Simulation summary

Task: estimate the DFT-PBEsol result for cubic germanium selenide.
Answer: G_H 49.61 GPa, Hill-averaged Young's modulus 119.2 GPa, C11 187.9 GPa, C12 5.77 GPa, C44 32.23 GPa and Poisson's ratio (Voigt–Reuss–Hill average) 0.201

Q: What does CHGNet 0.3.0 (machine-learned potential) give for cubic VSi (vanadium silicide) [Fm-3m]?
A: The G_H is 44.92 GPa, the Hill-averaged Young's modulus is 122.4 GPa, the C11 is 381.5 GPa, the C12 is 31.44 GPa, the C44 is 8.97 GPa and the Poisson's ratio (Voigt–Reuss–Hill average) is 0.362.

Task: estimate the MACE-MPA-0 (machine-learned potential) result for cubic LiZnN (lithium zinc nitride) [F-43m].
Answer: G_H 80.70 GPa, Hill-averaged Young's modulus 198.0 GPa, C11 256.6 GPa, C12 52.85 GPa, C44 69.02 GPa and Poisson's ratio (Voigt–Reuss–Hill average) 0.227

Q: What does MACE-MPA-0 (machine-learned potential) give for rock-salt cadmium telluride [Fm-3m]?
A: The G_H is 18.98 GPa, the Hill-averaged Young's modulus is 49.82 GPa, the C11 is 75.07 GPa, the C12 is 28.78 GPa, the C44 is 16.63 GPa and the Poisson's ratio (Voigt–Reuss–Hill average) is 0.312.
Measurements on CdTe (F-43m) find a shear modulus of 14.2 GPa. Measurements on CdTe (zincblende, F-43m) find a Young's modulus of 37 GPa and a Poisson's ratio of 0.41.